First-principles data

compound & symmetry & functional & electronic density of states near the Fermi level (within about 0.2 eV) [states/eV per atom] & degree of spin polarisation around E$_F$ [%] & largest on-site spin moment [μ_B] \\
\hline
Mn$_2$PdPtNi$_4$ & Pmm2 & r2SCAN & 0.531 & -25.76 & 3.844 \\